Computed values

## PtCuTeS (I-4m2)
DFT-PBE results
calculated band gap: 0.00 eV

## ordered Sb₂Se₂.₅S₀.₅ (Pmn2₁), nanosheet, layer count 1
HSE06@PBE results
calculated band gap: 1.44 eV

## As₃GaIn₅Sb₃ (Cm)
r²SCANh results
calculated band gap: 0.36 eV

## Nb2W3 (Fmmm), (010) surface, 4.5 Å film
DFT-PBEsol results
calculated band gap: 0.00 eV

## Ti2CTe2 (I4/mmm), sheet, 3 layers
r²SCAN+rVV10 results
calculated band gap: 0.00 eV

## zinc-blende AlAs (F4̄3m)
HSEsol results
calculated band gap: 2.10 eV
observed: band gap = 2.15 eV (zincblende, 300 K, indirect)

## S₂Se₂SnV (C2/m), nanosheet, layer count 1
vdW-DF2 results
calculated band gap: 0.00 eV

## ordered Mg₀.₄Zn₀.₆O (Cm)
mBJ results
calculated band gap: 3.36 eV
observed: Mg0.4Zn0.6O (alloy, wurtzite, P63mc): optical gap = 4.35 eV (film, 298 K, direct-gap plot, excitonic edge, barrier layer, optical transmittance)